Computed values

* GeO₃Ti (space group Amm2): GW (G0W0@PBEsol) calculated E_gap 3.7 eV
* Cd₂SeTe (space group R3m), -2% biaxial strain in the (0001) plane: r²SCAN+rVV10 mean atomic volume 31 Å3/atom